Computed values

When Nb$_2$Fe (P$\bar{3}$m1) is calculated with r²SCAN, the density ρ is 8.48 g cm⁻³, the energy above the convex hull of competing phases is 121 meV/atom, the cohesive energy per atom is 5.74 eV per atom and the N(E$_F$) is 0.95 per eV per atom. When AlTh$_2$ON$_3$ (I4mm) is calculated with r²SCAN, the density ρ is 9.93 g cm⁻³, the energy above the convex hull of competing phases is 125 meV/atom and the cohesive energy per atom is 6.83 eV per atom. When ZrNbMoS$_5$ (C2/c) is calculated with r2SCAN+rVV10, the density ρ is 4.76 g cm⁻³, the energy above the convex hull of competing phases is 48 meV/atom, the cohesive energy per atom is 5.61 eV per atom and the N(E$_F$) is 0.10 per eV per atom. When RuO$_3$ (Pm$\bar{3}$m) is calculated with r²SCAN, the density ρ is 4.83 g cm⁻³, the cohesive energy per atom is 4.44 eV per atom and the N(E$_F$) is 0.453 per eV per atom.